hybrid DFT (HSE06) gives Cs3F6Mn in I4/mmm, tetragonal a spin-alignment-induced bandgap narrowing in HSE06 of 0.01 eV and an Eg (HSE06, FM) of 3.47 eV.
r2SCAN+rVV10 gives TlInI2 in R-3m a ρ_calc of 5.74 g cm⁻³ and a crystal binding energy relative to isolated atoms of 2.56 eV/atom.
DFT (PBE) predicts that K2Ni3Te4 in R-3m has a V/N of 31 A^3/atom.
r2SCAN+U predicts that La2NiMnO6 (lanthanum nickel manganite) in C2/m, monoclinic has a ρ_calc of 6.95 g cm⁻³.
r2SCAN+U predicts that LiCo(CO3)2 in R-3 has a formation enthalpy of -1.6 eV/atom.
hybrid DFT (HSE06) predicts that Ba5I3SbSn in Cm, monoclinic has a calculated bandgap energy of 0.4 eV.
DFT (PBEsol) predicts that Cl2Eu2O7Ta2 in C2/m, monoclinic has a f → unoccupied band transition energy within Hubbard-I of 8.9 eV.
DFT (r2SCAN) predicts that Hf2N3V in P-3m1, trigonal has a maximum local magnetic moment of 1.73 Bohr magnetons, a magnetic polarization J of 0.00 T, an unsigned degree of spin polarisation at EF of 0.0 % and an E(lowest non-FM order) − E(FM) of -174 meV per magnetic atom.